{"formula": "amorphous HfO2 film on amorphous SiO2", "case": "Hf atom (bonded to 1 H at 1.90 Å and 6 O at 1.98 to 2.50 Å; bonded to the added H; 3.5 Å into the amorphous HfO2 from the interface) at interstitial H (charge -1; 2.9 Å into the amorphous HfO2 from the interface) in a stack", "xc": "PBEsol ΔSCF on HSE06 geometries", "remark": "atoms' shifts narrowly missed their lab check; one small model of the interface; includes a wider rearrangement of the stack; the frozen core made Hf's shifts 21% too large in test molecules", "core-level Hf 4f binding-energy shift (relative to the mean line inside the amorphous HfO2 without the defect) [eV]": -0.42, "initial-state part of the Hf 4f shift (relative to the mean line inside the amorphous HfO2 without the defect) [eV]": -0.34, "final-state (screening) part of the Hf 4f shift (relative to the mean line inside the amorphous HfO2 without the defect) [eV]": -0.08}
{"formula": "HfO2/SiO2 gate stack on Si(110)", "case": "Hf atom (bonded to 6 O at 1.96 to 2.15 Å; 5.2 Å from the defect's centre; 1.3 Å into the amorphous HfO2 from the SiO2/HfO2 interface nearest the channel's lower face) at interstitial H (charge +1; 0.2 Å into the amorphous SiO2 from the SiO2/HfO2 interface nearest the channel's lower face) in a stack", "xc": "HSE06 ΔSCF", "remark": "atoms' shifts narrowly missed their lab check; one small model of the interface; without the defect, a final state kept from drawing electrons into an empty level; a final state kept from drawing electrons into an empty level; the frozen core made Hf's shifts 21% too large in test molecules", "core-level Hf 4f binding-energy shift (relative to the same atom without the defect) [eV]": 0.01}